{"formula": "tetragonal Bi₂NiO₆", "sg": "P4₂/mnm", "xc": "r2SCAN+rVV10", "energy of formation [eV/atom]": -1.04}
{"formula": "orthorhombic FeSb₂", "sg": "Pnnm", "xc": "r2SCAN+rVV10", "largest atomic moment [μB]": 2.01, "magnetisation [T]": 0.00, "size of the spin polarisation at Fermi level [%]": 0.00, "lead of parallel spins over the best other order [meV per magnetic atom]": -13.8}